* 2H-tungsten diselenide, complex formed by N replacing Se and Ta replacing W, 2H polytype, at the measured lattice, charge -1, Cs symmetry, atom: the defect's N, with 2 W and 1 Ta as neighbours: r2SCAN largest principal self-force constant with all other atoms frozen 18.0 eV/Å², self-force constant along the middle principal axis with the rest of the lattice frozen 16.9 eV/Å², minimum principal value of the onsite force-constant tensor Φ_ii (all other atoms clamped) 15.2 eV/Å²
* amorphous SiO2, reaction Si-O + HF → Si-F + H-O of one molecule with one Si-O bond, at one 1.63 Å bond picked for a low transition state, with the attacked Si bonded to 4 O, and the leaving O to 2 Si at an angle of 125° to the bond: r²SCAN+rVV10 (remark: not checked against measurements; a learned potential made the glass) encounter complex energy relative to the infinitely separated molecule and glass -0.46 eV
* W native oxide, modeled as a-WO3 with 4.1 OH/nm², reaction O-H* + RuCp2 → O-Ru(C5H5)* + CpH (RuCp2 = bis(cyclopentadienyl)ruthenium), 1.46 nm² cell: rev-vdW-DF2//r²SCAN+rVV10 (remark: not checked against measurements; one patch of a glass that a learned potential made; other bonds change too) energy of the separated products relative to the separated reactants 0.34 eV, E_des of the gaseous product 0.33 eV
* IGZO [P2/m], complex formed by Li replacing Zn and Zn on the Ga site, with its cations ordered, in its lowest form at each charge: r2SCAN (remark: not checked against measurements) lowest eigenvalue of the elastic dipole tensor in charge state 0 (positive for lattice expansion) 1.5 eV, middle principal value of the elastic dipole tensor P_ij at q = 0 (positive = expands the crystal) 3.9 eV, elastic dipole tensor, max. principal value (q = 0, > 0 for expansion) 12.2 eV
* gas-phase reaction ZrEt(OMe)3 → Zr(OMe)3 + Et: ωB97M(2)//PBE0-D3(BJ) (remark: not checked against measurements) BDE at 298 K 274.1 kJ/mol
* tetragonal (P42/nmc) Hf0.5Zr0.5O2 with Ce on 6.25% of the cation sites, stress-free, one quasi-random Hf15Zr15Ce2O64 cell: PBEsol (remark: not checked against measurements) calculated energy gap (counting any defect levels) 2.45 eV
* N-doped 2H-WSe2 (P63/mmc, 6.25% of Se sites substituted, 2.0×10²¹ cm⁻³), bulk layered crystal, periodic array of neutral dopants, at the undoped r2SCAN+rVV10 lattice, no spin-orbit coupling: r²SCAN on r²SCAN+rVV10 geometries (remark: not checked against measurements; its carriers are neither clearly free nor bound; the valence band edge is ill-defined) calculated mean in-gap impurity-band position ⟨E_IB⟩ − E_VBM 0.06 eV, calculated bottom of the impurity band in the band gap, measured from the valence band maximum -0.41 eV, calculated E_top − E_VBM for the impurity band in the gap 1.03 eV, in-gap impurity band (IB) occupancy 50 %, N contribution to the impurity band in the band gap 10 %, weight of the in-gap impurity band on the neighbors of N 60 %
* the gas-phase ion-pair formation e⁻ + BH2(OMe) → BH(OMe)⁺ + H⁻ + e⁻: CCSD(T)//ωB97X-D3(BJ) (remark: not checked against measurements) thermochemical threshold at 0 K 10.04 eV
* 4H-SiC(0001) surface functionalized with one OH at each top-layer Si site, Hf atom (in C6H18HfN3; bonded to 3 N, and to 3 O of the surface) of the adsorbed product of the step O-H* + Hf(NMe2)4 → O-Hf(NMe2)3* + HNMe2, coverage 1.02 per nm²: PBEsol ΔSCF on r²SCAN+rVV10 geometries (remark: its lab check passed, but had no case like this; an idealized termination; its calibration, in a metal, may not carry over; the product may have lower forms; less sure for a transition metal in a compound) binding energy E_b of the hafnium 4f7/2 level with respect to the vacuum level of the surface without adsorbates (calibrated to one measured line) 20.03 eV
* TiO2:Sc,H (rutile, 2 Sc_Ti + 2 H_i in 8 f.u.), lowest arrangement found, stress-free, space group P1: HSE06 on r²SCAN+rVV10 geometries (remark: not checked against measurements) calculated energy gap 4.15 eV
* HfCl4 adsorbed on bare bixbyite In2O3(111), coverage 0.56 per nm², reacted: split into HfCl3 (on In and O) and Cl (on In), 1 Hf-Cl bond opened: ωB97M-V//r²SCAN+rVV10 (remark: not checked against measurements; other products may be lower) reactive adsorption energy from the gas (negative if exothermic) -3.80 eV
* bare monoclinic HfO2(-111), surface Hf atom (bonded to 6 O, and to Cl of the adsorbate; 1.4 Å below the adsorbate-free surface's top heavy atom; one of 3 alike) beside the adsorbed product of the step HfCl4 → HfCl3* + Cl*, coverage 0.76 per nm²: r²SCAN ΔSCF on r²SCAN+rVV10 geometries (remark: its lab check passed, but had no case like this; its calibration, in a metal, may not carry over; the product may have lower forms; less sure for a transition metal in a compound) binding energy E_b of the hafnium 4f7/2 level with respect to the vacuum level of the surface without adsorbates (calibrated to one measured line) 21.66 eV